DFT results

When the uncharged aqueous species [Pt(C3H4N2)(OH)4(H2O)] (octahedral, singlet, ligand bound by 1 ring N, protonated at ring N; ligand, in any protonation state: pyrazole) is calculated with ωB97M-V/SMD//B3LYP-D4 with no outer waters, the Wiberg bond order of the Pt–N(ring) bond is 0.39, the lowest Pt–OH Wiberg bond index is 0.45, the largest Pt–O(hydroxo) Wiberg bond index is 0.61 and the Pt–O(H2O) WBI is 0.27.